r²SCAN+D3(BJ)-ATM gives a (11-20)-oriented ordered Mg₀.₅Cd₀.₅Se₀.₇₅Te₀.₂₅ surface (space group R3m) (6.5-Å-thick slab) (remark: doubtful: it includes the strain energy of another functional's geometry) a specific surface energy of 0.50 J/m2.
MEAM (force field) predicts that a (10-10)-oriented Pt₅Al surface (space group P-62m) (12.4-Å-thick slab) has a specific surface energy of 2.16 J/m2.
PBEsol gives a (010)-oriented Tl₃SeF surface (space group P2₁/m) (8.5-Å-thick slab) a specific surface energy of 0.16 J/m2.
PBEsol predicts that a (100)-oriented Co₂Ni₃Al₂ surface (space group C2/m) (3.7-Å-thick slab) has a specific surface energy of 2.55 J/m2.
r2SCAN predicts that a (101)-oriented AgAl₃ surface (space group P4/nmm) (11.3-Å-thick slab) has a specific surface energy of 0.90 J/m2.
PBEsol predicts that a (10-10)-oriented MgCd₂Se₃ surface (space group P-3m1) (10.3-Å-thick slab) has a specific surface energy of 0.72 J/m2.
r2SCAN predicts that a (10-10)-oriented BaPdO₃ surface (space group P6₃mc) (19.6-Å-thick slab) has a specific surface energy of 0.55 J/m2.
MACE-MPA-0 (machine-learned potential) gives a (100)-oriented ZrMo₄ surface (space group I4/m) (7.2-Å-thick slab) a specific surface energy of 2.47 J/m2.
HSE06 gives a (100)-oriented Sr₂CuO₂ClBr surface (space group I4mm) (3.9-Å-thick slab) (remark: doubtful: it includes the strain energy of another functional's geometry) a specific surface energy of 0.63 J/m2.
PBEsol predicts that a (110)-oriented ScHfIrPd surface (space group F-43m) (11.5-Å-thick slab) has a specific surface energy of 1.56 J/m2.
HSE12 gives a (10-10)-oriented La₆AlSb₂ surface (space group P-62m) (14.7-Å-thick slab) (remark: doubtful: it includes the strain energy of another functional's geometry) a specific surface energy of 0.71 J/m2.
PBEsol predicts that the (110) surface of W5Mo (space group P4/mmm) (8.9 Å film) has a specific surface energy of 3.51 J/m2.
PET-MAD-S 1.6 (machine-learned potential) gives a (10-10)-oriented La₃PdSn₃Ge₂ surface (space group P-62m) (19.8-Å-thick slab) a specific surface energy of 0.74 J/m2.
PET-OMat-S (machine-learned potential) gives a (110)-oriented ordered CdS₀.₅Se₀.₅ surface (space group I4₁/amd) (3.9-Å-thick slab) a specific surface energy of 0.29 J/m2.
r2SCAN gives a (11-20)-oriented SrSnTeO₆ surface (space group P312) (5.3-Å-thick slab) a specific surface energy of 1.17 J/m2.
HSE06 predicts that the (110) surface of TaW2Mo4 (space group I4mm) (8.9 Å film) (remark: doubtful: it includes the strain energy of another functional's geometry) has a specific surface energy of 3.42 J/m2.